{"formula": "Ag3Cu2NiSn2", "sg": "R3m", "case": "at 4 GPa", "xc": "DFT (LDA)", "average DOS within approximately ±0.2 eV of the Fermi level [states/eV per atom]": 0.312}
{"formula": "Pd7Ni", "sg": "Fm-3m", "case": "spins alternating (111) planes", "xc": "DFT-PBEsol", "cell volume per atom [Å³/atom]": 14.1}
{"formula": "LaCoZn", "sg": "P-62m, no. 189", "xc": "DFT-PBEsol", "enthalpy of formation [eV atom⁻¹]": -0.14}
{"formula": "SrLa2Cu3Ag3", "sg": "P-62m", "xc": "hybrid DFT (HSE06)", "average DOS within approximately ±0.2 eV of the Fermi level [states/eV per atom]": 0.545}
{"formula": "Co2Pd3Pt3", "sg": "Fmmm, no. 69", "xc": "DFT (r2SCAN)", "remark": "not the ground state", "cell volume per atom [Å³/atom]": 14.3}
{"formula": "WAu2Ni2", "sg": "C2/m, no. 12", "xc": "DFT (r2SCAN)", "average DOS within approximately ±0.2 eV of the Fermi level [states/eV per atom]": 0.387}
{"formula": "LiVPtZn", "sg": "F-43m, no. 216", "case": "at the lattice parameters of LiNbPtZn", "xc": "HSE12s", "computed lowest direct band-gap energy E_dir [eV]": 0.624}
{"formula": "HfFe5B2", "sg": "Immm, no. 71", "xc": "PET-OMat-S (machine-learned potential)", "shear modulus (VRH average) [GPa]": 89.28, "isotropic Young's modulus in the Voigt–Reuss–Hill (VRH) scheme [GPa]": 230.7, "Poisson's ratio (Voigt–Reuss–Hill average)": 0.292, "vL (polycrystal) [km s⁻¹]": 5.771, "vt (polycrystal) [km s⁻¹]": 3.128, "Debye temperature from elastic constants [K]": 468.6}
{"formula": "EuIr2Sb2", "sg": "I4/mmm, no. 139", "xc": "SevenNet-l3i5 (machine-learned potential)", "shear modulus (VRH average) [GPa]": 14.24, "isotropic Young's modulus in the Voigt–Reuss–Hill (VRH) scheme [GPa]": 40.17, "elastic stiffness coefficient c11 [GPa]": 110.1, "elastic stiffness coefficient c12 [GPa]": 69.28, "elastic stiffness coefficient c13 [GPa]": 64.64, "elastic stiffness coefficient c33 [GPa]": 77.17}
{"formula": "CuAgC4N6", "sg": "Amm2, no. 38", "xc": "OFR2", "computed band gap [eV]": 2.39}
{"formula": "ScTiHf2Pd12", "sg": "I4/mmm, no. 139", "xc": "DFT (r2SCAN)", "cell volume per atom [Å³/atom]": 15.5}
{"formula": "Ti3Co2Cu2Al", "sg": "Pmm2, no. 25", "xc": "DFT-PBEsol", "average DOS within approximately ±0.2 eV of the Fermi level [states/eV per atom]": 1.004, "spin polarization near the Fermi level [%]": -9.21, "max. atomic spin moment ms [Bohr magnetons]": 0.534}
{"formula": "La2GeBr2", "sg": "P-3m1, no. 164", "xc": "r²SCAN+D3(BJ)", "electron band mass [m0]": 0.37}
{"formula": "Ca2GeO4", "sg": "Ama2, no. 40", "xc": "rigid-ion Morse (force field)", "shear modulus (VRH average) [GPa]": 32.45, "isotropic Young's modulus in the Voigt–Reuss–Hill (VRH) scheme [GPa]": 85.30, "Poisson's ratio (Voigt–Reuss–Hill average)": 0.314, "vL (polycrystal) [km s⁻¹]": 5.633, "vt (polycrystal) [km s⁻¹]": 2.931, "Debye temperature from elastic constants [K]": 409.0}
{"formula": "CuNiO2", "sg": "I4122", "case": "+2% biaxial strain in the (100) plane", "xc": "DFT (LDA)", "average DOS within approximately ±0.2 eV of the Fermi level [states/eV per atom]": 0.686}
{"formula": "Ba3GeO5", "sg": "P-43m, no. 215", "xc": "DFT (r2SCAN)", "bulk elastic modulus [GPa]": 77}
{"formula": "La2FeCoO6", "sg": "R-3, no. 148", "case": "-1.5% uniaxial strain parallel to [0001]", "xc": "SCAN", "max. atomic spin moment ms [Bohr magnetons]": 3.965}
{"formula": "GaAl4PAs4", "sg": "Imm2", "xc": "MACE-MPA-0 (machine-learned potential)", "remark": "without LO-TO splitting", "highest Γ-point phonon frequency [cm-1]": 398}
{"formula": "Ge2Sn2Se3Te", "sg": "P4mm, no. 99", "xc": "PET-OMAD-S (machine-learned potential)", "cell volume per atom [Å³/atom]": 25.3}
{"formula": "LaFeSnN", "sg": "P4/nmm, no. 129", "case": "ferromagnetic (110) sheets with alternating magnetization", "xc": "DFT-PBEsol", "cell volume per atom [Å³/atom]": 17.9}
{"formula": "InAl4AsSb4", "sg": "I-4, no. 82", "case": "under 1 GPa", "xc": "HSEsol", "electron band mass [m0]": 0.34}
{"formula": "MoAg", "sg": "R-3m, no. 166", "xc": "MACE-MPA-0 (machine-learned potential)", "shear modulus (VRH average) [GPa]": 25.14, "isotropic Young's modulus in the Voigt–Reuss–Hill (VRH) scheme [GPa]": 71.42, "E − E(Pmma) [meV per atom]": 71.06, "Poisson's ratio (Voigt–Reuss–Hill average)": 0.420, "vL (polycrystal) [km s⁻¹]": 4.218, "vt (polycrystal) [km s⁻¹]": 1.564}
{"formula": "LaSiNbO6", "sg": "P-31c, no. 163", "xc": "SevenNet-l3i5 (machine-learned potential)", "elastic stiffness coefficient c44 [GPa]": 54.36, "Poisson's ratio (Voigt–Reuss–Hill average)": 0.329, "vL (polycrystal) [km s⁻¹]": 6.738, "vt (polycrystal) [km s⁻¹]": 3.402, "Debye temperature from elastic constants [K]": 483.9}
{"formula": "CrSn2O6", "sg": "P4_2/mnm, no. 136", "case": "-2.4% uniaxial strain parallel to [110]", "xc": "MACE-MPA-0 (machine-learned potential)", "cell volume per atom [Å³/atom]": 11.5}